compound & space group & system & method & result \\
\hline
FeCoPd2P2 & #115 & Cl_P, site fraction 1/8 & mBEEF & near-Fermi-level density of states (DOS, window half-width ≈ 0.4 eV) 0.442 states/eV per atom \\
InNH5OF4 & #2 & - & LDA & theoretical largest energy gap near the Fermi level 4.735 eV; theoretical gap between the highest occupied and lowest unoccupied levels 4.735 eV \\
Sr2AlBiO6 & #87 & V_Sr^×, 30-site supercell, all Δμ = 0 relative to the elemental phases & PBEsol & E_form 9.21 eV \\
MgZn2N2 & #164 & (10-11) slab, slab thickness = 10.2 Å & PBEsol & surface energy per unit area 1.07 J m-2 \\
BaYZn2Ge2 & #194 & Cu_Zn, site fraction 1/12 & r2SCAN & cell parameter a 4.262 Å; c-axis length 17.93 Å; ⟨d⟩ from the doped site to its 3 NNs 2.437 Å; volume change per atom -0.498 % \\
TiTaB3 & #63 & (001) slab, slab thickness = 9.2 Å & optB88-vdW & work function Φ 4.24 eV \\
YZrHCl & #160 & Bi_Y, site fraction 1/7 & PBEsol & substitution energy E_sub -1.12 eV \\
MgPd5Te & P4/mmm & Cl substituting for Te, 1 in 4 & HSE06 & substitution energy E_sub 2.18 eV \\
LaRu2GeP & I4mm & (100) surface, 4.1 Å film & PBEsol & work function Φ 4.12 eV \\
Zr5NbCN5 & #123 & V_N^× (next to 1 Nb and 5 Zr), 48-site supercell, all Δμ = 0 relative to the elemental phases & PBEsol & E_form 3.17 eV \\
FeCo4 & #166 & (0001) slab, slab thickness = 12.0 Å & r2SCAN & net magnetic moment μ 2.05 Bohr magnetons per atom \\
Ti4Pd & I4/mmm & (001) surface, 8.5 Å film & r2SCAN & surface energy per unit area 1.70 J m-2 \\